First-principles data

glassy InGaZnO₄, O atom (bonded to 3 In; to 3 In and 1 Zn without the defect; 3.64 Å from the defect) at an O vacancy (charge +2; the missing O was bonded to 2 In and 1 Zn; nearest metals In at 2.0 Å, In at 2.1 Å, Zn at 2.8 Å, Zn at 3.5 Å and Ga at 3.6 Å); r2SCAN (remark: such values missed their lab check; a learned potential made the glass; includes a lasting rearrangement of the glass); ¹⁷O C_Q: 2.25 MHz; asymmetry η_Q of the quadrupole coupling tensor: 0.33
amorphous In2O3, O atom (bonded to 4 In at 2.12 to 2.57 Å), defect-free, quenched sample 4; HSE06 on r2SCAN geometries (remark: such values missed their lab check; a learned potential made the glass); ¹⁷O C_Q: 2.33 MHz
non-crystalline In–Ga–Zn oxide with [In]:[Ga]:[Zn] = 1:3:6, O atom (bonded to 1 Ga and 3 Zn; 2.85 Å from the defect) at an O vacancy (charge 0; the missing O was bonded to 1 In, 2 Ga and 1 Zn; nearest metals Ga at 1.7 Å, Ga at 1.7 Å, Zn at 1.8 Å, In at 2.7 Å and Ga at 3.2 Å); LAK on r2SCAN geometries (remark: such values missed their lab check; a learned potential made the glass); ¹⁷O C_Q: -2.67 MHz
non-crystalline In–Ga–Zn oxide with [In]:[Ga]:[Zn] = 5:1:3, O atom (bonded to 2 In and 1 Zn at 1.92 to 2.06 Å), quenched sample no. 4, free of defects; LAK on r2SCAN geometries (remark: such values missed their lab check; a learned potential made the glass); ¹⁷O C_Q: 4.26 MHz
non-crystalline In–Ga–Zn oxide with [In]:[Ga]:[Zn] = 3:1:2, O atom (of a hydroxyl; neighbours Zn at 2.14 Å (which has 5 O), In at 2.15 Å (6 O), In at 2.57 Å (6 O); H at 0.979 Å; 0.98 Å from the defect) at interstitial H (charge +1; as a hydroxyl; nearest metals Zn at 2.4 Å, In at 2.5 Å, In at 2.7 Å, Ga at 3.0 Å and In at 3.0 Å); r2SCAN (remark: such values missed their lab check; a learned potential made the glass); ¹⁷O C_Q: -5.13 MHz; asymmetry η_Q of the quadrupole coupling tensor: 0.31
non-crystalline In–Ga–Zn oxide with [In]:[Ga]:[Zn] = 4:2:3, O atom (bonded to 3 In and 1 Zn at 2.07 to 2.20 Å), quenched sample no. 1, free of defects; r2SCAN with semicore states (remark: such values missed their lab check; a learned potential made the glass); ¹⁷O C_Q: -1.83 MHz
non-crystalline In–Ga–Zn oxide with [In]:[Ga]:[Zn] = 1:3:2, O atom (bonded to 1 In, 1 Ga and 1 Zn; 2.45 Å from the defect) at interstitial H (charge -1; as H on metal; nearest metals Zn at 1.6 Å, In at 2.1 Å, Ga at 2.4 Å, Ga at 3.1 Å and Ga at 3.2 Å); r2SCAN (remark: such values missed their lab check; a learned potential made the glass; usually not the lowest form at this charge; includes a lasting rearrangement of the glass); ¹⁷O C_Q: 5.78 MHz; asymmetry η_Q of the quadrupole coupling tensor: 0.16
non-crystalline In–Ga–Zn oxide with [In]:[Ga]:[Zn] = 2:1:1, O atom (bonded to 3 In and 1 Zn at 1.97 to 2.26 Å), quenched sample no. 3, free of defects; HSE06 on r2SCAN geometries (remark: such values missed their lab check; a learned potential made the glass); ¹⁷O C_Q: 2.08 MHz
amorphous In-Zn oxide (In:Zn = 1:1), O atom (bonded to 2 In and 2 Zn at 1.98 to 2.11 Å), defect-free, quenched sample 2; LAK on r2SCAN geometries (remark: such values missed their lab check; a learned potential made the glass); ¹⁷O C_Q: 2.21 MHz
non-crystalline In–Ga–Zn oxide with [In]:[Ga]:[Zn] = 2:1:2, O atom (bonded to 2 In and 1 Zn; 2.49 Å from the defect) at interstitial H (charge -1; as H on metal; nearest metals Zn at 1.6 Å, In at 2.1 Å, Zn at 2.5 Å, Ga at 2.5 Å and Zn at 3.2 Å); r2SCAN (remark: such values missed their lab check; a learned potential made the glass; usually not the lowest form at this charge; includes a lasting rearrangement of the glass); ¹⁷O C_Q: 4.96 MHz; asymmetry η_Q of the quadrupole coupling tensor: 0.45
non-crystalline In–Ga–Zn oxide with [In]:[Ga]:[Zn] = 1:1:2, O atom (bonded to 1 In and 3 Zn; 3.29 Å from the defect) at an O vacancy holding one H (charge -1; as H on metal; the missing O was bonded to 1 In, 1 Ga and 2 Zn; nearest metals Zn at 2.1 Å, In at 2.3 Å, Zn at 2.3 Å, Ga at 2.5 Å and Ga at 3.4 Å); r2SCAN (remark: such values missed their lab check; a learned potential made the glass; metals trap two of the electrons, and in HSE06 such forms are almost never as stable as charge +1; includes a lasting rearrangement of the glass; the sign means little, as η is near 1); ¹⁷O C_Q: -3.62 MHz; asymmetry η_Q of the quadrupole coupling tensor: 0.92
amorphous In-Ga-Zn oxide (In:Ga:Zn = 3:1:1), O atom (bonded to 2 In and 1 Ga at 1.82 to 2.15 Å), defect-free, quenched sample 3; HSE06 on r2SCAN geometries (remark: such values missed their lab check; a learned potential made the glass); ¹⁷O C_Q: 6.20 MHz
amorphous In-Ga oxide (In:Ga = 3:1), O atom (bonded to 4 In at 2.18 to 2.33 Å), defect-free, quenched sample 1; LAK on r2SCAN geometries (remark: such values missed their lab check; a learned potential made the glass); ¹⁷O C_Q: 1.44 MHz
non-crystalline In–Ga–Zn oxide with [In]:[Ga]:[Zn] = 10:1:1, O atom (bonded to 4 In at 2.08 to 2.40 Å), quenched sample no. 4, free of defects; r2SCAN with semicore states (remark: such values missed their lab check; a learned potential made the glass); ¹⁷O C_Q: 1.42 MHz
amorphous In-Ga oxide (In:Ga = 2:1), O atom (bonded to 2 In and 1 Ga at 1.86 to 2.13 Å) (the lower in coupling of 2 such), defect-free, quenched sample 1; LAK on r2SCAN geometries (remark: such values missed their lab check; a learned potential made the glass); ¹⁷O C_Q: 4.27 MHz
amorphous In-Zn mixed oxide with a molar In-to-Zn ratio of 1:2, O atom (bonded to 1 In and 3 Zn; 2.99 Å from the defect) at interstitial H (charge -1; as a hydroxyl; nearest metals Zn at 2.5 Å, Zn at 2.5 Å, Zn at 2.6 Å, Zn at 2.6 Å and In at 2.7 Å); r2SCAN (remark: such values missed their lab check; a learned potential made the glass; it may ionize in a larger cell; metals trap two of the electrons, and in HSE06 such forms are almost never as stable as charge +1); ¹⁷O C_Q: -1.61 MHz; asymmetry η_Q of the quadrupole coupling tensor: 0.61
amorphous Ga-Zn mixed oxide with a molar Ga-to-Zn ratio of 5:1, O atom (bonded to 3 Ga; 2.60 Å from the defect) at an O vacancy holding one H (charge +1; as H on metal; the missing O was bonded to 3 Ga; nearest metals Ga at 1.8 Å, Ga at 2.2 Å, Ga at 2.4 Å, Ga at 3.3 Å and Ga at 3.5 Å); LAK on r2SCAN geometries (remark: such values missed their lab check; a learned potential made the glass); ¹⁷O C_Q: 5.08 MHz
amorphous In-Ga-Zn oxide (In:Ga:Zn = 2:1:3), O atom (of a hydroxyl; neighbours In at 2.11 Å (which has 5 O), In at 2.25 Å (6 O); H at 0.980 Å; 0.98 Å from the defect) at interstitial H (charge -1; as a hydroxyl; nearest metals In at 2.5 Å, Zn at 2.7 Å, In at 2.8 Å, In at 2.8 Å and In at 3.1 Å); LAK on r2SCAN geometries (remark: such values missed their lab check; a learned potential made the glass; it may ionize in a larger cell; metals trap two of the electrons, and in HSE06 such forms are almost never as stable as charge +1; includes a lasting rearrangement of the glass); ¹⁷O C_Q: -6.12 MHz; asymmetry η_Q of the quadrupole coupling tensor: 0.48
non-crystalline In–Ga–Zn oxide with [In]:[Ga]:[Zn] = 2:2:1, O atom (bonded to 2 In, 1 Ga and 1 Zn at 1.94 to 2.22 Å), quenched sample no. 8, free of defects; LAK on r2SCAN geometries (remark: such values missed their lab check; a learned potential made the glass); ¹⁷O C_Q: 1.28 MHz
amorphous Ga-Zn mixed oxide with a molar Ga-to-Zn ratio of 2:1, O atom (bonded to 2 Ga and 1 Zn; 2.68 Å from the defect) at an O vacancy (charge +2; the missing O was bonded to 3 Ga; nearest metals Ga at 2.4 Å, Ga at 2.5 Å, Ga at 2.6 Å, Ga at 2.8 Å and Zn at 3.0 Å); HSE06 on r2SCAN geometries (remark: such values missed their lab check; a learned potential made the glass; includes a lasting rearrangement of the glass); ¹⁷O C_Q: 5.74 MHz
amorphous In-Ga-Zn oxide (In:Ga:Zn = 5:1:6), O atom (bonded to 4 In at 2.13 to 2.29 Å), defect-free, quenched sample 4; r2SCAN (remark: such values missed their lab check; a learned potential made the glass); ¹⁷O C_Q: 3.66 MHz; asymmetry η_Q of the quadrupole coupling tensor: 0.63
non-crystalline In–Ga–Zn oxide with [In]:[Ga]:[Zn] = 3:2:1, O atom (bonded to 2 In and 1 Ga; to 2 In and 2 Ga without the defect; 3.37 Å from the defect) at interstitial H (charge +1; as a hydroxyl; nearest metals Ga at 2.4 Å, Zn at 2.5 Å, Ga at 3.1 Å, In at 3.2 Å and Zn at 3.7 Å); r2SCAN (remark: such values missed their lab check; a learned potential made the glass); ¹⁷O C_Q: 3.40 MHz; asymmetry η_Q of the quadrupole coupling tensor: 0.62
amorphous In-Zn mixed oxide with a molar In-to-Zn ratio of 1:3, O atom (bonded to 2 In and 2 Zn; 3.69 Å from the defect) at interstitial H (charge -1; as a hydroxyl; nearest metals Zn at 2.6 Å, In at 2.7 Å, In at 2.8 Å, Zn at 2.9 Å and Zn at 2.9 Å); HSE06 on r2SCAN geometries (remark: such values missed their lab check; a learned potential made the glass; it may ionize in a larger cell; metals trap two of the electrons, and in HSE06 such forms are almost never as stable as charge +1); ¹⁷O C_Q: -2.41 MHz